[r²SCAN+rVV10] freestanding HfO2 membrane with (-111) faces and 6 cation layers, derived from the monoclinic P21/c polymorph, with 2 H2O taken up on each face, doped with 1 Al for Hf and 1 interstitial H per 44 Å² cell, dopants in the outermost cation layer (remark: not checked against measurements): dopant solution energy (sources: corundum and H2O, sink: monoclinic HfO2) = 0.223 eV per Al